Task: estimate the r2SCAN with hybrid band edges result for La0.8Ga0.2O1.5 on top of 4H-SiC (remark: a learned potential made the glass; this method failed a lab check: barrier for electrons).
Answer: CBO (La0.8Ga0.2O1.5 relative to 4H-SiC) 0.158 eV

Q: What does r2SCAN with HSE06 band edges give for the AlGaN2 (10-10)–Ru interface (remark: this method failed its lab check)?
A: The n-type SBH is 1.98 eV and the p-type SBH is 2.20 eV.

Q: What does r2SCAN+rVV10 with HSE06 band edges give for MgO (100) [Fm-3m] contacted by Ti8C5 (01-12) [R-3m] (remark: this method failed a lab check: a barrier's change between two metals on one substrate)?
A: The n-type SBH is 2.30 eV and the p-type SBH is 4.39 eV.

Task: estimate the r2SCAN with HSE06 band edges result for CaPb3 on c-BN(110) (remark: this method failed its lab check).
Answer: n-type SBH 1.97 eV and p-type SBH 3.81 eV

Q: What does r2SCAN with HSE06 band edges give for the β-Ga2O3 (100)–Ti2Ga interface (remark: this method failed its lab check)?
A: The n-type SBH is 0.14 eV and the p-type SBH is 4.05 eV.

Task: estimate the r2SCAN with HSE06 band edges result for HfSi on Si(111), with segregated Bi (remark: this method failed its lab check).
Answer: n-type SBH 0.04 eV and p-type SBH 1.08 eV

Task: estimate the r2SCAN+rVV10 with HSE06 band edges result for Ti (0001) on CaF2 (111).
Answer: n-type SBH 2.46 eV

Task: estimate the r2SCAN with HSE06 band edges result for Os on α-Ga2O3(0001) (remark: this method failed its lab check).
Answer: n-type SBH 0.42 eV and p-type SBH 4.21 eV

Task: estimate the r2SCAN+rVV10 with HSE06 band edges result for AlInP2 (001) [P-4m2] [zincblende (100)] contacted by CoPt (001) [P4/mmm] (remark: this method failed a lab check: a barrier's change between two metals on one substrate).
Answer: n-type SBH 0.93 eV and p-type SBH 1.25 eV

Q: What does HSE give for P in place of Si at the interface of NiSi(101) on Si(111) (1.95×10¹⁴ per cm²) (remark: an idealized interface; the same calculation in r2SCAN failed its lab check)?
A: The n-type Schottky barrier ΦBn is 0.58 eV and the SBH for holes is 0.58 eV.

Task: estimate the r2SCAN+rVV10 with HSE06 band edges result for Na2Se (111) [Fm-3m] contacted by Pd3B (010) [Pnma] (remark: this method failed a lab check: a barrier's change between two metals on one substrate).
Answer: n-type SBH 0.54 eV and p-type SBH 2.41 eV

Task: estimate the r2SCAN with HSE06 band edges result for the SiGe (001)–Ta2Si interface.
Answer: n-type SBH 0.58 eV and p-type SBH 0.46 eV

Q: What does r2SCAN with HSE06 band edges give for the GaN (10-10)–YGa2 interface (remark: this method failed its lab check)?
A: The n-type SBH is 0.78 eV and the p-type SBH is 2.37 eV.

Q: What does r2SCAN with HSE06 band edges give for the AlN (10-10)–HfGe interface (remark: this method failed its lab check)?
A: The n-type SBH is 2.24 eV and the p-type SBH is 3.37 eV.

Q: What does r2SCAN+rVV10 with HSE06 band edges give for P63/mmc Ru(0001) on C2/m GaTe(20-1) (remark: this method failed a lab check: a barrier's change between two metals on one substrate)?
A: The n-type SBH is 0.80 eV and the p-type SBH is 0.85 eV.

Task: estimate the r2SCAN with hybrid band edges result for amorphous Ge2Sm2O7 on GaN (remark: a learned potential made the glass; this method failed a lab check: barrier for electrons; 4f levels left out).
Answer: CBO (Ge2Sm2O7 relative to GaN) 1.60 eV